Computed values

When the gas-phase reaction ZrCp2Et2 → ZrCp2HEt + C2H4 is calculated with ωB97M(2)//PBE0-D3(BJ) (remark: not checked against measurements), the enthalpy change of the reaction at 298 K is 97.1 kJ/mol.
We ran r2SCAN-D4//PBE0-D3(BJ) on the gas-phase reaction Si(CH3)3(N(C(CH3)(NCH3))(CH3)) → Si(CH3)3(N(C(CH3)(N))(CH3)) + CH3 and found that its molar reaction enthalpy at 298 K is 289.1 kJ/mol.
We ran PBE0-D3(BJ)//ωB97X-D3(BJ) on the exchange reaction GaF3(g) + AlH3(g) → GaHF2(g) + AlH2F(g) (remark: not checked against measurements) and found that its ΔH of reaction at 298 K is -133.3 kJ/mol.
We ran ωB97M(2)//PBE0-D3(BJ) on the gas-phase reaction Al(dmap)(CH3)2 → Al(CH3)2 + dmap (dmap: 1-dimethylamino-2-propoxide) (remark: not checked against measurements) and found that its molar reaction enthalpy at 298 K is 584.0 kJ/mol.
We ran PBE0-D3(BJ)//ωB97X-D3(BJ) on the gas-phase ligand exchange Ir(MeCp)(cod) + Al(CH3)3 → Ir(CH3)(cod) + Al(MeCp)(CH3)2 (cod: 1,5-cyclooctadiene) (remark: not checked against measurements) and found that its ΔH of reaction at 298 K is 171.8 kJ/mol.
We ran ωB97M(2)//PBE0-D3(BJ) on the gas-phase reaction SnMe3(NHiPr) → SnHMe3 + HN=CMe2 (remark: not checked against measurements) and found that its enthalpy change of the reaction at 298 K is 80.6 kJ/mol.
When the gas-phase reaction Ru(cyclo[CHCHCHCHN])(EtCp) + Si(NH2)4 → Ru(EtCp)(NH2) + Si(NH2)3(cyclo[NCHCHCHCH]) (second reactant: a molecular model of an amino group; surface modeled: silicon nitride) is calculated with r2SCAN-D4//ωB97X-D3(BJ) (remark: not checked against measurements), the ΔH of reaction at 298 K is 181.5 kJ/mol.
We ran r2SCAN-D4//PBE0-D3(BJ) on the gas-phase reaction Ru(acac)2(CO)2 → Ru(acac)2(CO) + CO (acac: acetylacetonate) (remark: the same calculation in ωB97M-V missed its lab check) and found that its molar reaction enthalpy at 298 K is 198.1 kJ/mol.
When the gas-phase reaction SiCl4 → SiCl3 + Cl is calculated with r2SCAN+rVV10//PBE0-D3(BJ), the molar reaction enthalpy at 298 K is 443.8 kJ/mol.
We ran CCSD(T)//PBE0-D3(BJ) on the gas-phase reaction La(NMe2)3 + H2O → La(NMe2)2(OH) + HNMe2 (remark: not checked against measurements) and found that its enthalpy change of the reaction at 298 K is -67.0 kJ/mol.
We ran CCSD(T)//ωB97X-D3(BJ) on TiF4 + (CH3)2NNH2 → Ti(CH3N(CH3)NH)F3 + HF (protonolysis, gas phase) (remark: the same calculation in ωB97M-V missed its lab check on transition metals' reaction enthalpies) and found that its ΔH of reaction at 298 K is 17.5 kJ/mol.
We ran CCSD(T)//PBE0-D3(BJ) on the gas-phase reaction cyclo[C(CH2CH3)(SiH3)CHCHCHCH] → EtCp + SiH3 (remark: not checked against measurements) and found that its molar reaction enthalpy at 298 K is 281.9 kJ/mol.